Simulation summary

hydroxylated (010) surface of β-Ga2O3 with terminal and bridging OH densities of 5.8 and 5.8 nm⁻², respectively, reaction O-H* + GaBr3 → O-GaBr2* + HBr (first ligand exchange), 1.37 nm² cell by r2SCAN+rVV10 → r(Ga-O), bond formed, in the product geometry 1.79 Å